crystal & space group & system & functional & result \\
\hline
Hg$_5$Se$_2$Te$_3$ & R3m, no. 160 & (001)-plane biaxial strain: +3% & PBE & strain energy 12.38 meV/atom; mean in-plane stress (negative in compression) 1.816 GPa \\
Ti2Nb3N5 & C2/m & - & PET-MAD-S 1.6 (machine-learned potential) & arithmetic mean of the Voigt and Reuss shear moduli 128.0 GPa; VRH Young's modulus 332.1 GPa; Poisson's ratio from the Hill-averaged bulk and shear moduli 0.297; longitudinal acoustic velocity (polycrystalline average) 7.853 km s⁻¹; aggregate shear-wave velocity V$_S$ 4.216 km s⁻¹; Debye temperature derived from elastic moduli 645.2 K \\